Calculations on Ti4CN3 (R-3m) with DFT-r2SCAN yield a modulus of rigidity (G) of 205 GPa and a Young's modulus of 498 GPa. Calculations on Rh6VO4(PO4)5 (Amm2) with DFT-HSE06 yield a computed band-gap energy (incl. SOC) of 2.45 eV. With DFT-r2SCAN, we obtain for the YMnCo4 (001) surface (I-4m2) a surface formation energy of 1.99 J/m². Calculations on ZnAl2SnSb4 (I-42m) (temperature: 600, bands: hse06, carriers: holes, doping: 19) with perturbation theory (r2SCAN) yield an optical dielectric constant (AMSET input) of 13.0. With DFT-r2SCAN, we obtain for Tl2Ta3NbO11 (C2221) a V/N of 12.8 A^3/atom. Calculations on the half-Heusler LiCdSb (331) surface with DFT-r2SCAN yield a surface formation energy of 0.43 J/m². Calculations on Cs4Te3SeS2 (P-1) with r2SCAN+rVV10 yield a theoretical density of 4.54 g/cm3, an energy relative to competing phases of 19 meV per atom and an E_coh per atom of 2.94 eV per atom. With r2SCAN+rVV10, we obtain for Ca2PtInGaAs3 (P-3m1) a heat of formation of -0.87 eV per atom.